Q: What does HISS give for the neutral W_Nb defect in NbW7 (R-3m) (simulation box of 32 atoms)?
A: The electronic DOS in a window of about ±0.4 eV centered on the Fermi energy is 0.257 states/eV per atom.

Task: estimate the r2SCAN+rVV10 result for Al4CoIr2 (R-3m).
Answer: electronic DOS in a window of about ±0.4 eV centered on the Fermi energy 0.497 states/eV per atom